Computed values

Formula & Symmetry & Method & Calculated Eg [eV] \\
\hline
C6Br6 & No. 14 & r²SCAN+D3(BJ)-ATM+SOC & 2.7 \\
Fe3SnCd2 & P4/mmm & HSE06 & 0.0 \\